Simulation summary

* C32H16GeI2N8 in P-1: r2SCAN+rVV10 shifted to the HSE06 gap n(589 nm) at 41° from c 0.78, refractive index at 589 nm for light polarized at 15° to b 1.04, index of refraction at 589 nm along a principal axis tilted 26° from a 1.79
* LiCrMo2O8 in P-1: r2SCAN+U shifted to the HSE06 gap refractive index at 589 nm for light polarized at 59° to b 2.10, index of refraction at 589 nm along a principal axis tilted 34° from a 2.12, n(589 nm) at 23° from c 2.15
* Ba3CaTiWO9 in P63mc, hexagonal: r2SCAN shifted to the HSE06 gap refractive index at 589 nm (E ⊥ c) 2.09, n (E ∥ c, λ = 589 nm) 2.05
* YCrS3 in Pnma, orthorhombic: r2SCAN shifted to the HSE06 gap index of refraction along a at a wavelength of 589 nm 3.12, real part of the refractive index for E ∥ b at 589 nm 3.13, n (E ∥ c, λ = 589 nm) 3.23
* Rb3Mg2SnCl9 in P-3m1, trigonal: r2SCAN+rVV10 shifted to the HSE06 gap refractive index at 589 nm (E ⊥ c) 1.82, n (E ∥ c, λ = 589 nm) 1.83
* EuAg2SiS4 in I222, orthorhombic: r2SCAN shifted to the HSE06 gap index of refraction along a at a wavelength of 589 nm 2.65, real part of the refractive index for E ∥ b at 589 nm 2.66, n (E ∥ c, λ = 589 nm) 2.53
* CsZn2In2F7 in R32, rhombohedral: r2SCAN shifted to the HSE06 gap refractive index at 589 nm (E ⊥ c) 2.00, n (E ∥ c, λ = 589 nm) 1.70
* K3Cd2Cl2F5 in I4/mmm, tetragonal: r2SCAN shifted to the HSE06 gap refractive index at 589 nm (E ⊥ c) 1.55, n (E ∥ c, λ = 589 nm) 1.59